Calculated properties

Compound	Symmetry	Case	Theory	Remark	Result
Al2GaCo3(100) surface	P4/mmm	half a plane of GaAl2 termination above 3 Co	r²SCAN	-	mean of the two principal surface stresses (tension positive) 2.0 N/m
copper diselenide(101) surface	Pnnm	Se termination above Cu	r²SCAN	-	change in distance of the outermost Se atoms from the slab midplane on relaxation 0.05 Å
ordered Hf0.5Zr0.5O2	Pc	complex of a strontium dopant on a hafnium site and a lanthanum dopant on a hafnium site (SrHf–LaHf), compositionally ordered alloy	r²SCAN	the host may rearrange around La_Hf–Sr_Hf(-1)	complex binding energy (energy cost of separating the pair) for La_Hf′ + Sr_Hf× → (La_Hf–Sr_Hf)′ -0.01 eV
Ca2MnO4	I41/acd	(001) surface, ending in O over Ca, from the bulk band edges	HSE06	-	ionization energy 5.11 eV
titanium pyroarsenate	C2/c	niobium dopant on a titanium site (NbTi)	HSE06	-	ε(+1/0) − E_v 3.92 eV; E_c − ε(+1/0) 0.66 eV; ε(0/-1) − E_v 4.06 eV; E_c − ε(0/-1) 0.52 eV
Al2O3	-	Ga migration by the vacancy mechanism, corundum, on Al's site, paired with a vacancy of Al, charge -3	r²SCAN	this method missed its lab check	ΔE_m for three-dimensional migration 2.38 eV
AlMnY3S7(10-10) surface	P63	half a plane of Mn termination above S	r²SCAN	-	on-site magnetic moment μ of the outermost Mn atoms 3.94 μ_B
Nb2Mg3O8	Cmce	nitrogen dopant on an oxygen site (NO), Wyckoff site 8f, x = 0, y = 0.0, z = 0.24	r2SCAN with HSE06 band edges	-	ε(+1/0) − E_v 1.32 eV; E_c − ε(+1/0) 4.79 eV; ε(0/-1) − E_v 2.31 eV; E_c − ε(0/-1) 3.80 eV
monoclinic As2Se3	P21/c	Al on As's site, site 4e at 0.37 0.2 0.76, in the growth that favours it most	r2SCAN+rVV10 with HSE06 band edges	further charges may be stable	formation energy with the Fermi level at midgap 0.79 eV
Ta4AlC3	P63/mmc	(10-11) surface, ending in Ta over TaC	r²SCAN	-	vacuum work function 4.54 eV
NiHf6Sb2	P-62m	neutral nickel-site vacancy (VNi), Ni-rich growth conditions	r²SCAN	-	formation energy E_f 2.19 eV
CsOH·3H2O(001) surface	P21/c	CsH termination above O, from the bulk band edges	HSE06	-	E_vac − E_CBM -0.32 eV
BeGeAs2	I-42d	Li on Be's site	r2SCAN with HSE06 band edges	-	ε(0/-1) − E_v 0.04 eV; E_c − ε(0/-1) 1.26 eV
Ag3VSe3S	R3m	(10-11) surface, ending in half a plane of Ag over 2 Se, from the bulk band edges	HSE06	-	ionization energy 4.72 eV
MoNdO4Br	P-1	fluorine dopant on an oxygen site (FO), Wyck. 2i, x/a = 0.19, y/b = 0.43, z/c = 0.7	r2SCAN with HSE06 band edges	-	zero-phonon line energy E_ZPL for capture of a hole by the defect with charge 0 2.08 eV; Franck–Condon shift for hole capture at charge 0 1.26 eV; mean phonon energy ħω for hole capture at q = 0 60 meV; classical activation barrier to radiationless hole capture at a centre of charge 0 0.13 eV; peak photon energy emitted if hole capture by the 0 charge state is radiative 0.82 eV; emission FWHM at 300 K for hole capture in charge state 0 0.72 eV
baddeleyite-type hafnium oxide	-	complex of the hydrogen interstitial and a carbon dopant on an oxygen site (H_i–C_O)	HSE06	C_O–H_i(+7) may not be converged; the host may rearrange around C_O(+6); C_O(+6) may not be converged	complex binding energy (energy cost of separating the pair) for Fermi level at the host's own trapped hole's level -1.83 eV